First-principles data

Compound, Symmetry, System, Functional, Remark, Result
cubic BAs, F-43m, "Fe on B's site, net spin 5 μB at charge 0 and 4 μB at charge -1", hybrid DFT (HSE06), the spin is unsure; such values missed their lab check, emission FWHM at 0 K for electron capture in charge state 0 0.09 eV; emission bandwidth at 0 K for hole capture by a center of charge -1 0.09 eV
bixbyite In2O3, "Ia-3, no. 206", "missing O atom adjacent to a N-on-O substitution, M_tot = 1 μ_B at q = +2, M_tot = 0 μ_B at q = +1, metastable state at q = +1", DD-r²SCAN, one charge is never the lowest (negative U); the host also self-traps holes; such values missed their lab check, emission bandwidth at 0 K for hole capture by a center of charge +1 0.43 eV
rutile O2Sn, -, "Hg-on-Sn substitution, total magnetic moment 1 μB for q = +1 and 2 μB for q = 0", DD-r²SCAN, such values missed their lab check, emission FWHM at 0 K for electron capture in charge state +1 0.59 eV
corundum (Al2O3), -, "Be-on-Al substitution, total magnetic moment 1 μB for q = 0 and 0 μB for q = -1", HISS, such values missed their lab check, emission FWHM at 0 K for electron capture in charge state 0 0.83 eV
baddeleyite-type HfO2, -, "missing O atom adjacent to a C-on-O substitution, O sites with 4 Hf ligands, mean bond length 2.20 Å, and 3 Hf ligands, mean bond length 2.08 Å, net spin moment 0 μB when the charge is 0 and 1 μB when it is -1", DD-r²SCAN, the host also self-traps holes; such values missed their lab check, emission bandwidth at 0 K for hole capture by a center of charge -1 0.50 eV
β-Ga2O3, "C2/m, no. 12", "missing O atom adjacent to a Ca-on-Ga substitution, O site: 3-fold Ga coordination, mean distance 1.91 Å, Ga site: 6-fold O coordination, mean distance 2.00 Å, net moment 1 μB (q = +2) and 0 μB (q = +1), metastable geometry for q = +2", DD-r²SCAN, such values missed their lab check, emission FWHM at 0 K for electron capture in charge state +2 0.57 eV
4H-CSi, -, "vanadium-on-Si substitution adjacent to an As-on-Si substitution, hk configuration on Si sites, total magnetic moment 1 μ_B for q = +1 and 2 μ_B for q = 0", DD-r²SCAN, such values missed their lab check, emission FWHM at 0 K for electron capture in charge state +1 0.42 eV; emission bandwidth at 0 K for hole capture by a center of charge 0 0.42 eV
cubic diamond (C), -, "As–vacancy pair, total magnetic moment 2 μB for q = +1 and 1 μB for q = 0", HISS, such values missed their lab check, emission FWHM at 0 K for electron capture in charge state +1 0.23 eV; emission bandwidth at 0 K for hole capture by a center of charge 0 0.10 eV
Si-I, -, "C interstitial defect adjacent to a substitutional Al impurity, M_tot = 1 μ_B at q = 0, M_tot = 0 μ_B at q = -1, metastable state at q = 0", DD-r²SCAN, such values missed their lab check, emission FWHM at 0 K for electron capture in charge state 0 0.13 eV; emission bandwidth at 0 K for hole capture by a center of charge -1 0.13 eV
HfO4Si, "I4_1/amd, no. 141", "Zn-on-Hf substitution, total magnetic moment 1 μB for q = -1 and 0 μB for q = -2", DD-r²SCAN, one charge is never the lowest (negative U); such values missed their lab check, emission FWHM at 0 K for electron capture in charge state -1 0.62 eV
wurtzite GaN, -, "missing N atom adjacent to a P-on-N substitution, total magnetic moment 0 μB for q = +3 and 1 μB for q = +2", DD-r²SCAN, one charge is never the lowest (negative U); such values missed their lab check, emission FWHM at 0 K for electron capture in charge state +3 0.40 eV
GaInO4Zn, "P2/m, no. 10", "missing Zn atom adjacent to an Al-on-Ga substitution, ordered cation arrangement, net magnetization 1 μB (q = -1), 0 μB (q = -2)", DD-r²SCAN, one charge is never the lowest (negative U); such values missed their lab check, emission FWHM at 0 K for electron capture in charge state -1 0.50 eV